Calculated properties

Compound  Space group  Method  Remark  Result  experimental value
Sc2CrN3 (scandium chromium nitride)  C2/m  r2SCAN  -  hole eff. mass (directional harmonic avg.) 0.664 m_0; arithmetic mean of the Voigt and Reuss shear moduli 174.5 GPa; Young's modulus E in the Hill approximation 414.7 GPa; maximum site-projected spin moment 2.557 μ_B; polycrystalline Poisson's ratio ν (Hill average) 0.188; polycrystalline longitudinal sound velocity 9.707 km s⁻¹  -
CsRb2P (cesium rubidium phosphide)  Fm-3m  PBEsol  -  hole eff. mass (directional harmonic avg.) 0.801 m_0; arithmetic mean of the Voigt and Reuss shear moduli 7.18 GPa; Young's modulus E in the Hill approximation 18.68 GPa; C11 20.83 GPa; C12 12.98 GPa  -
Sr2H4SeS3  Cm  rVV10  doubtful  hole eff. mass (directional harmonic avg.) 0.818 m_0  -
SnPAsO6  P312  PBEsol  -  hole eff. mass (directional harmonic avg.) 0.549 m_0; arithmetic mean of the Voigt and Reuss shear moduli 63.18 GPa; Young's modulus E in the Hill approximation 164.4 GPa; C11 308.0 GPa; C12 120.7 GPa  -
InGaAlAs3 (indium gallium aluminum arsenide)  Imm2  PBEsol  -  hole eff. mass (directional harmonic avg.) 0.092 m_0; arithmetic mean of the Voigt and Reuss shear moduli 35.14 GPa; Young's modulus E in the Hill approximation 89.36 GPa; polycrystalline Poisson's ratio ν (Hill average) 0.272; empirical-model Hv 5.306 GPa  -
AlGaS2Te  Cc  MS1  doubtful  hole eff. mass (directional harmonic avg.) 1.930 m_0  -
AlFBrI  R3m  BEEF-vdW  doubtful  hole eff. mass (directional harmonic avg.) 0.532 m_0  -
titanium orthosilicate (TiSiO4)  Cmmm  LDA  -  hole eff. mass (directional harmonic avg.) 1.740 m_0  -
CsInS2 (cesium indium sulfide)  I4/mcm  optB88-vdW  -  hole eff. mass (directional harmonic avg.) 0.736 m_0  -
NaInBr4 (sodium indium bromide)  I-4  r²SCAN+rVV10  -  hole eff. mass (directional harmonic avg.) 1.347 m_0  -
KNaCdS2 (potassium sodium cadmium sulfide)  I-4m2  SCAN+rVV10  -  hole eff. mass (directional harmonic avg.) 0.765 m_0  -
AgYTe2 (silver yttrium telluride)  R3m  r²SCAN+SOC  -  hole eff. mass (directional harmonic avg.) 0.353 m_0  -
LaGaSe2 (lanthanum gallium selenide)  Pmc21  PBEsol  -  hole eff. mass (directional harmonic avg.) 0.354 m_0; arithmetic mean of the Voigt and Reuss shear moduli 39.14 GPa; Young's modulus E in the Hill approximation 97.95 GPa; polycrystalline Poisson's ratio ν (Hill average) 0.251; polycrystalline longitudinal sound velocity 4.305 km s⁻¹; speed of sound (shear waves, polycrystal) 2.482 km s⁻¹  -
CsRbAgSb  P21/m  r2SCAN  -  hole eff. mass (directional harmonic avg.) 1.923 m_0  -
CdZn2SSe2  Cm  AM05  -  hole eff. mass (directional harmonic avg.) 0.244 m_0  -
SiPtO4  I41md  r²SCAN-L  -  hole eff. mass (directional harmonic avg.) 1.712 m_0  -
Lu2ScInGaN5  Imm2  r2SCAN  doubtful  hole eff. mass (directional harmonic avg.) 0.456 m_0  -
InGaSb2 (indium gallium antimonide)  I-42d  HSE06  -  hole eff. mass (directional harmonic avg.) 0.062 m_0  Ga0.5In0.5Sb (alloy, F-43m): hole mass = 0.28 m_e (polycrystal, 1.8e+19 carriers per cm³, 300 K, p-type, infrared reflectivity)
RbNaS (rubidium sodium sulfide)  P-6m2  LDA  -  hole eff. mass (directional harmonic avg.) 0.680 m_0  -
Y2CS  R3m  GLLB-SC  doubtful  hole eff. mass (directional harmonic avg.) 0.578 m_0  -
Ca4SSe2Te  P-4m2  r2SCAN  -  hole eff. mass (directional harmonic avg.) 2.120 m_0  -
La2PbTiO6  R-3  MS0  -  hole eff. mass (directional harmonic avg.) 0.852 m_0  -
Ba2SrIn3Sn3H3  R3  mBEEF  -  hole eff. mass (directional harmonic avg.) 0.053 m_0; alloy formation enthalpy from the P3m1 parent compounds BaInSnH and SrInSnH -0.077 meV per atom  -
Mg3ZnSe4 (magnesium zinc selenide)  P-43m  PBEsol  -  hole eff. mass (directional harmonic avg.) 0.416 m_0; arithmetic mean of the Voigt and Reuss shear moduli 17.22 GPa; Young's modulus E in the Hill approximation 46.47 GPa; C11 64.75 GPa; C12 44.50 GPa  -
In5GaAsP3Sb2  P1  r2SCAN  doubtful: the gap is so narrow that the bands may be inverted  hole eff. mass (directional harmonic avg.) 0.069 m_0  -
RbCa2O6I  R-3  TASK  doubtful  hole eff. mass (directional harmonic avg.) 4.593 m_0  -
NaIn2GaCl4 (sodium indium gallium chloride)  P2/m  LDA  -  hole eff. mass (directional harmonic avg.) 0.222 m_0  -
Ca2ThTe2S2  Cmmm  WC  -  hole eff. mass (directional harmonic avg.) 0.392 m_0  -
ScIn2N3  Imm2  AM05  -  hole eff. mass (directional harmonic avg.) 1.101 m_0  -
Cu2ZnGeTeS3  Cm  r2SCAN  -  hole eff. mass (directional harmonic avg.) 0.296 m_0; highest zone-center phonon frequency of the computed cell 350.4 1/cm; alloy formation enthalpy from the I-42m parent compounds Cu2ZnGeTe4 and Cu2ZnGeS4 37.74 meV per atom  -
Ca2Cd3Se4Te  Cm  optB88-vdW  -  hole eff. mass (directional harmonic avg.) 0.560 m_0  -
Zn6Se2Te3S  P1  PBEsol  -  hole eff. mass (directional harmonic avg.) 0.211 m_0; arithmetic mean of the Voigt and Reuss shear moduli 26.89 GPa; Young's modulus E in the Hill approximation 69.90 GPa; highest zone-center phonon frequency of the computed cell 284.5 1/cm; alloy formation enthalpy from the Cc parent compounds Zn3SeTe2 and Zn3SeS2 18.19 meV per atom; polycrystalline Poisson's ratio ν (Hill average) 0.300  -